- gas-phase reaction SiBr3CH3 → SiBr2CH2 + HBr: transition-state theory on CCSD(T)//PBE0-D3(BJ) with Lindemann falloff (remark: the same calculation in ωB97M-V missed its lab check on main-group rates) log10 k(T, p) in s⁻¹ for T = 300 °C, p = 100 Pa, bath gas N₂ -16.0
- O migration toward the Co/Si-terminated (100) face of CoSi from just beneath it, O areal density 1.3 nm⁻², from the energetically preferred site 2.15–4.3 Å below the surface to that in the top 2.15 Å: BEEF-vdW + harmonic transition-state theory on rescaled rev-vdW-DF2 geometries and vibrations (remark: not checked against measurements; a lower route may have been missed) decimal logarithm of the rate constant k in reciprocal seconds at 200 °C 5.2, decimal logarithm of the rate constant k in reciprocal seconds at 300 °C 6.6, decimal logarithm of the rate constant k in reciprocal seconds at 400 °C 7.6